Simulation summary

DFT-PBEsol gives Sn3MgSSe3 in R3m a density of states within about 0.2 eV of the Fermi energy of 0.043 states/eV per atom.